- trigonal CNNbZr in No. 156, Hf atom occupying a Zr lattice site (HfZr) (site 3 of 3), 8.33% Hf-doped: rev-vdW-DF2 N(E) within ~0.4 eV of E_F 0.285 states/eV per atom
- rhombohedral CaIn4La2Sr in No. 166, Sn atom occupying an In lattice site (SnIn) (14-fold site), 1-in-16 replacement: DFT-PBEsol N(E) within ~0.4 eV of E_F 0.691 states/eV per atom